Simulation summary

crystal, space group, case, functional, remark, formation enthalpy [eV]
Se3 Te1 Zn4, "I-42m, #121", "neutral Te self-interstitial, 32-atom supercell, referenced to the pure elements", HSE06, doubtful: it includes the strain energy of another functional's geometry, 3.12
Cu3 Ga4 Ir1 Sr2, "P-4m2, #115", "neutral Ga self-interstitial, 30-atom supercell, referenced to the pure elements", PBEsol, -, 1.22
Al3 Ru6 Ta1 Ti2, "P-3m1, #164", "neutral Ru vacancy (next to 4 Al and 4 Ti), 36-atom supercell, referenced to the pure elements", HSE06, doubtful: it includes the strain energy of another functional's geometry, 2.72
Mo3 Nb1 S2 Se6, "P3m1, #156", "neutral Mo self-interstitial, 36-atom supercell, referenced to the pure elements", r²SCAN+rVV10, -, 1.34
Al1 C4 Ta1 Ti6, "P-6m2, #187", "neutral interstitial H atom, 48-atom supercell, referenced to the pure elements", PBEsol, -, -0.78
Ga3AlP2Sb2, Cmm2, "neutral Ga vacancy (site 1 of 2), 32-atom cell, from the pure elements", mBEEF, doubtful: it includes the strain energy of another functional's geometry, 2.73
K2 Nb1 O6 Ru1, "Fm-3m, #225", "neutral Nb vacancy, 40-atom supercell, referenced to the pure elements", r2SCAN, doubtful, 10.49
Co1 Hf1 Ni4, "F-43m, #216", "neutral Hf vacancy, 24-atom supercell, referenced to the pure elements", mBEEF, doubtful: it includes the strain energy of another functional's geometry, 5.93
Cd1 S1 Se1 Zn1, "Pmm2, #25", "neutral Zn vacancy (site 3 of 3), 24-atom supercell, referenced to the pure elements", PBEsol, -, 3.62
Ag2 Al1 Te3, "Cc, #9", "neutral Ag-on-Al antisite, 36-atom supercell, referenced to the pure elements", PET-OMAD-S (machine-learned potential), -, 1.82
Al2 Ca3 Ga4, "C2/m, #12", "neutral Ca vacancy (12-fold site), 27-atom supercell, referenced to the pure elements", SevenNet-0 (machine-learned potential), -, 2.11
Al1 In3 N4, "Pmn21, #31", "neutral In-on-Al antisite, 32-atom supercell, referenced to the pure elements", r2SCAN, -, 2.59
Ti3CuAl2, P2/m, "neutral Al vacancy (site 1 of 3), 24-atom cell, from the pure elements", LDA, doubtful: it includes the strain energy of another functional's geometry, 3.08
AuNiBi2, P-3m1, "neutral Bi-on-Ni antisite, 36-atom cell, from the pure elements", PBEsol, doubtful, 1.83
Au1 La1 S1 Sr1 Te2, "Cmcm, #63", "neutral S vacancy, 36-atom supercell, referenced to the pure elements", r²SCAN+D3(BJ)-ATM, -, 2.64
La2 Ni1 O6 Zn1, "C2/m, #12", "neutral La vacancy, 40-atom supercell, referenced to the pure elements", r2SCAN, -, 13.58
Cu6 O8 Sn1, "Fm-3m, #225", "neutral Cu vacancy, 30-atom supercell, referenced to the pure elements", HSE06, doubtful: it includes the strain energy of another functional's geometry, 1.45
Ga2 In3 N8 Sc3, "C2/m, #12", "neutral N vacancy (site 1 of 5), 48-atom supercell, referenced to the pure elements", MACE-MPA-0 (machine-learned potential), -, 1.43
Bi2 Br1 Eu1 O4, "P4/mmm, #123", "neutral Bi vacancy, 32-atom supercell, referenced to the pure elements", r2SCAN, doubtful: it includes the strain energy of another functional's geometry, 6.59
Ti2WMoS8, Pmm2, "neutral S vacancy (next to 2 Ti and 1 W), 24-atom cell, from the pure elements", r²SCAN+D3(BJ), -, 2.14
Co2 Hf3 Rh1, "P4/mmm, #123", "neutral Co-on-Hf antisite (8-fold site), 24-atom supercell, referenced to the pure elements", PBEsol, -, 1.54
As3 Rb2, "Fmmm, #69", "neutral Rb vacancy (8-fold site), 30-atom simulation cell, Rb-rich chemical potentials", r²SCAN+D4, -, 2.08
TaFeAs, Pnma, "neutral Ta vacancy, 24-atom cell, from the pure elements", PBEsol, -, 1.46
Se1 Te6 Zn7, "R3m, #160", "neutral Te vacancy (site 1 of 6), 42-atom supercell, referenced to the pure elements", PBEsol, -, 3.15
Cu1 O6 Pd3, "Cmmm, #65", "neutral Cu-on-Pd antisite (4-fold site), 30-atom supercell, referenced to the pure elements", BEEF-vdW, doubtful: it includes the strain energy of another functional's geometry, -0.31
Ca4 Mg1 Sn3, "C2/c, #15", "neutral interstitial N atom, 32-atom supercell, referenced to the pure elements", HSE06, doubtful: it includes the strain energy of another functional's geometry, 0.30
In1 O1 Sc1 Y2, "P4/mmm, #123", "neutral Y-on-In antisite, 30-atom supercell, referenced to the pure elements", r2SCAN, -, 2.96
SnZnSeTe, Cm, "neutral Zn vacancy, 36-atom cell, from the pure elements", rVV10, -, 1.06
B1 N1 Ti2, "Cmcm, #63", "neutral N vacancy, 32-atom supercell, referenced to the pure elements", HSE06, doubtful: it includes the strain energy of another functional's geometry, 3.57
Ca3 Mg4 Sr1, "P4/mmm, #123", "neutral Ca-on-Sr antisite, 32-atom supercell, referenced to the pure elements", OFR2, doubtful: it includes the strain energy of another functional's geometry, 0.00
Ba6Bi3O2, I4/mmm, "neutral O vacancy, 33-atom cell, from the pure elements", vdW-DF-C09, doubtful: it includes the strain energy of another functional's geometry, 4.44
Ge4 Ta1 Zr5, "P4/m, #83", "neutral Zr vacancy (6-fold site), 30-atom supercell, referenced to the pure elements", LAK, doubtful: it includes the strain energy of another functional's geometry, 3.63